Calculated properties

optB86b-vdW on r2SCAN geometries gives N-site Os (Os_N) in vanadium(III) nitride (P-6m2) (rich limits from the elemental reference phases or the onset of spontaneous vacancy formation, neglecting secondary compound phases) (remark: not checked against measurements) an Os impurity formation energy in the V-rich limit, referenced to bulk Os of 8.24 eV and an Os impurity formation energy in the N-rich limit, referenced to bulk Os of 10.97 eV.
HSE06-D3(BJ)//r2SCAN+rVV10 predicts that the etch step COF2(g) → COF (on 1 S) + F (on 1 Zn) (COF2 breaking its C-F bond) on bare zinc-blende ZnS(110) (1.22 nm² cell) (remark: not checked against measurements) has an E_ads of the reactant prior to reaction (more negative = stronger binding) of -0.49 eV and an E(product) − E(separated reactants) of 0.16 eV.
harmonic transition-state theory on rev-vdW-DF2 predicts that Ti(CH3)Cl3(ads) → Ti(CH2)Cl3(ads) + H(ads) on TiSi2(111) (C54 phase, Si termination, Ti precoverage 17.6 nm⁻²) (1.36 nm² surface supercell) (remark: this method missed its lab check on clean surfaces' barriers; the program warned about an electronic state; it may split as it lands; may be too fast, as any rise to the separated fragments isn't counted) has a log10(kf/s⁻¹) at 200 °C of 9.8, a log10(kf/s⁻¹) at 300 °C of 10.3 and a log10(kf/s⁻¹) at 400 °C of 10.7.
LAK on r2SCAN geometries gives an O atom (bonded to 3 Ga; 3.74 Å from the defect) at an O vacancy holding two H (charge +2; as one H on metal and a hydroxyl; the missing O was bonded to 1 In and 2 Ga; nearest metals Ga at 1.8 Å, Ga at 1.9 Å, In at 2.5 Å, Ga at 3.2 Å and Ga at 3.6 Å) in amorphous In-Ga oxide (In:Ga = 1:5) (remark: such values missed their lab check; a learned potential made the glass) a ¹⁷O QCC (C_Q) of 5.44 MHz.
r2SCAN+rVV10 gives the reaction C(CH3)3* → H* + CH2C(CH3)2(g) (β-hydride elimination; the group's β H atom goes to the Ge atom that bore the alkyl) at the two atoms of one dimer (Ge-C(CH3)3 and Ge-H) on H/Ge(001)-(2×1), H-covered everywhere but the reaction site (surface cell area 2.56 nm²) a ZPE(separated products) − ZPE(initial state) of -0.17 eV.
HSE06 (partly with r2SCAN force constants) + T-matrix and Boltzmann transport gives Ga-site Cu (Cu_Ga) in gallium mononitride (charge q = 0, 2S = 2, n_def = 1×10²⁰ cm⁻³, direction-averaged) (remark: the same calculation in r2SCAN missed its lab check; leaves out scattering by the defect's spin or reorientation; rough, as its electronic state depends on the k-points) a relative lowering of the 300 K lattice thermal conductivity of 55 % and an added lattice thermal resistivity Δ(1/κL) at room temperature of 5.0 m K/kW.
BEEF-vdW on rescaled rev-vdW-DF2 geometries gives H in place of one Ru atom 3.0 Å below the Ru(10-10) surface (H sits at the side of the vacancy, whose formation is included) (remark: the same calculation in rev-vdW-DF2 missed its lab check on pure metals) a defect formation energy of substitutional H at Ru site, referenced to gaseous ½ H2 and elemental solid Ru of 2.60 eV and a segregation energy relative to the equivalent site 4.6 Å below the surface (negative if this site is favored) of -0.03 eV.
RPBE//rev-vdW-DF2 gives the reaction HfCpCl2* → HfCpCl* + Cl* on Si-terminated HfSi(210) (axes b < c < a) a forward barrier Ea,fwd, referenced to the adsorbed reactant of 0.76 eV.
r2SCAN-D4/SMD//B3LYP-D4 predicts that In-As bond oxidation in an aqueous medium with H2O2 as the oxidizing agent (InAs represented by an In(OH)2(H2O)-AsH2 cluster) (stepwise oxidative pathway, 1 M etchant, 6 added explicit waters) (remark: this method missed its lab check; the change with temperature is unreliable; the metal has fewer neighbors than in many solids, so may react far more easily than its film; the metal may hold too few waters; ωB97M-V's barriers on metals are below measured ones) has a per-bond log10 TST rate (rate in s⁻¹) for 1 M etchant at T = 80 °C of 2.1.
r²SCAN predicts that an In atom (bonded to 4 O; 3.61 Å from the defect) at an O vacancy holding one H (charge +1; as H on metal; the missing O was bonded to 3 In and 1 Zn; nearest metals In at 2.1 Å, In at 2.2 Å, In at 2.5 Å, Zn at 2.7 Å and In at 3.6 Å) in a-InZnO (In:Zn = 2:1) (remark: not checked against measurements; a learned potential made the glass; includes a lasting rearrangement of the glass; without the cell's charged background, about 0.2 eV higher per unit of positive charge; with the core hole its sign may differ) has an In 1s BE shift (initial state only) vs. mean In BE of the defect-free film of 0.23 eV and a defect-induced initial-state shift in the In 1s binding energy of the same atom of -0.03 eV.
r²SCAN gives a Zn atom (bonded to 4 O; 3.95 Å from the defect) at interstitial H (charge -1; as H on metal; nearest metals Zn at 1.6 Å, Zn at 1.7 Å, In at 3.1 Å, In at 3.4 Å and Zn at 3.4 Å) in In-Ga-Zn oxide (amorphous, 5:1:6 metal atomic ratio) (remark: such values missed their lab check; a learned potential made the glass; usually not the lowest form at this charge; includes a lasting rearrangement of the glass) a zinc-67 quadrupolar coupling C_Q of -22.4 MHz and an electric field gradient asymmetry parameter of 0.88.
r2SCAN molecular dynamics gives one impact of a neutral 50 eV Ar atom on mixed H/Cl-terminated Si(111) obtained by exchanging 5.2 H per nm² for Cl on the fully H-capped top Si atoms (normal incidence at 0 K, aimed 0.1 Å off the highest Si, the path missing an H 1.5 Å above the top by 0.10 Å and a top-level Si by 0.10 Å, z measured downward from the host's highest atom, negative above it) (remark: one trajectory, not a mean) a nearest-neighbor distance dNN of the projectile at 23.6 fs of 1.69 Å, a nearest-neighbor distance dNN of the projectile at 31 fs of 1.74 Å, a nearest-neighbor distance dNN of the projectile at 148.6 fs of 2.77 Å, a nearest-neighbor distance dNN of the projectile at 249.8 fs of 2.86 Å, a nearest-neighbor distance dNN of the projectile at 311.4 fs of 3.49 Å and a nearest-neighbor distance dNN of the projectile at 390.6 fs of 4.02 Å.
r2SCAN on HSE06 geometries predicts that the Lu–F complex (Lu_Hf–F_O) in monoclinic hafnium(IV) oxide (P2_1/c) (charge +1, spin 1/2, on the O site with 3 Hf at a mean 2.08 Å, about C1 symmetry, nucleus: Hf with 7 O at 2.04 to 2.26 Å, 3.51 Å from the atom with the most spin) has an integrated spin magnetization in the atom's Voronoi volume of -0.004 electrons.
r²SCAN gives a (V_O + 2F) defect near the interface of SiO2 on the polar surfaces of Al0.25Ga0.75N (1.0 Å deep in a-SiO2 beyond interface no. 1 (metal-polar Al0.25Ga0.75N(0001))) (remark: one site in one model; one charge is only metastable; the same calculation in HSE06 missed its lab check) an Et − Ev (+1/0), Al0.25Ga0.75N of -1.19 eV.
binary-encounter-Bethe (BEB) theory on G0W0 levels//ωB97X-D3(BJ) predicts that gaseous InCl3(NCMe) (name: (acetonitrile)trichloroindium) (remark: not checked against measurements) has a total cross section for ionization by electron impact at 100 eV of 20.0 Å², a total cross section for ionization by electron impact at 200 eV of 16.0 Å², a total cross section for ionization by electron impact at 500 eV of 9.45 Å² and a total cross section for ionization by electron impact at 1000 eV of 5.76 Å².
HSE06 (relaxed in HSE06) predicts that O interstitial in amorphous In-Ga-Zn-O (In:Ga:Zn = 1:3:6) (where at net charge 0 the defect is a peroxide dumbbell, its two O ends bound to Zn at 1.92/1.95/2.24 Å and 1.98/2.10 Å respectively) (remark: a learned potential made the glass; not checked against measurements, and a related check on crystals missed; one site in one model; includes a lasting rearrangement of the glass) has an effective correlation energy U_eff of 0.17 eV.
r2SCAN ΔSCF gives the Y–C complex (Y_Hf–C_O) in hafnium zirconate (Pc) (polar orthorhombic phase, Hf and Zr in alternate (001) planes, charge +1, on the O site with 2 Zr at 2.04 to 2.16 Å and 1 Hf at 2.13 Å, atom: C with 2 O at 1.51 Å and 2 Zr at 2.12 to 2.24 Å, part of the defect) (remark: such values missed their lab check) a C 1s BE shift referenced to the carbon-on-oxygen defect with charge -2 of 5.21 eV, a C 1s BE shift due to initial-state effects, relative to the C-on-O defect at q = -2 of 4.62 eV and a final-state relaxation contribution to the C 1s BE shift (reference: C on the O sublattice at charge -2) of 0.59 eV.
PBEsol on rescaled r2SCAN geometries gives Ar migration by the interstitial mechanism in Al (Fm-3m) (at rest Ar takes a site of Al and pushes that atom out) (remark: not checked against measurements; the small cell strains the interstitial, raising its energy; the small cell strains the saddle, raising its energy; reaching this path from the most stable site may cost more) a migration barrier for 3D diffusion without ZPE correction of 0.64 eV and a migration energy Em for three-dimensional diffusion including r2SCAN ZPE of 0.63 eV.
r2SCAN+rVV10 on rescaled PBEsol geometries gives 10-atom triangular iridium adislands on the (111) face of iridium (Fm-3m) (one enclosed by square-microfacet (A) steps and the other by triangular-microfacet (B) steps, both one atom high on bulk lattice sites, without reconstruction, 6×6 slab supercell) (remark: not checked against measurements; includes the corners and the periodic images) an E(A-step island) − E(B-step island) of 918 meV and an energy of the A-step island relative to the B-step island, per interatomic spacing along the perimeter of 68.4 meV.
rev-vdW-DF2 gives the transition state for diffusion of S into the Al-terminated γ-TiAl(110) surface (indices of the four-atom cell, 1.5 S atoms/nm², between its most stable site on the surface and that up to 2.15 Å deep) (remark: the saddle leads to a state with a displaced host atom) a vertical offset of S above the highest atoms of the clean substrate of -0.60 Å, a d_min(S–Ti) of 2.22 Å, a d_min(S–Al) of 2.46 Å and a Bader charge on S of -1.52 e.
ωB97M-V/SMD//B3LYP-D4 gives Si–N bond scission in aqueous Si(CH3)(OH)2-NHSiH3, a molecular model of SiCN, by H2O with the aid of NH3 (3 extra explicit H2O, [etchant] = 1 M, associative pathway) (remark: this method missed its lab check; in ωB97M-V/SMD it lies below a neighboring minimum, so is no barrier from that side) a ΔG(TS3, Si–N cleavage) vs. separated reactants at 25 °C of 39.8 kJ mol⁻¹.
r2SCAN on r2SCAN+rVV10 geometries gives the reaction Si-N + H2S → Si-SH + H-N of one molecule with one Si-N bond in amorphous Si2N2O (at one 1.75 Å bond picked as typical, with the attacked Si bonded to 1 O and 3 N, and the leaving N to 3 Si at angles of 87° and 134° to the bond) (remark: not checked against measurements; a learned potential made the glass) a ΔE(free molecule + empty glass → pre-reaction complex) of 0.48 eV.
RPBE + transition-state theory with a kT/h prefactor predicts that a Ge dangling bond (backed by three Ge) near the interface of GeO2 on Ge(110) (0.8 Å into the Ge from interface 2, total charge 0, reaction: Ge• + H2 → Ge-H + H) (remark: one path at one site in one model; the released atom ends up bonded, not free; not checked against measurements) has a common logarithm of the forward rate coefficient in s⁻¹, with zero-point correction, at 125 °C of -3.0, a common logarithm of the forward rate coefficient in s⁻¹, with zero-point correction, at 400 °C of 3.7, a log10 of the reverse-reaction rate per second with zero-point vibrational energy correction, 125 °C of 4.2 and a log10 of the reverse-reaction rate per second with zero-point vibrational energy correction, 400 °C of 8.0.
r2SCAN on HSE06 geometries predicts that the In–Ca complex (In_Ga–Ca_Ga) in beta-gallium sesquioxide (charge +1, spin 1, on the Ga site with 6 O at a mean 2.00 Å and the Ga site with 6 O at a mean 2.00 Å, about C1 symmetry, nucleus: Ga with 4 O at 1.80 to 1.90 Å, 3.88 Å from the atom with the most spin) has a CQ(⁶⁹Ga) of 30.2 MHz and an integrated spin magnetization in the atom's Voronoi volume of -0.006 electrons.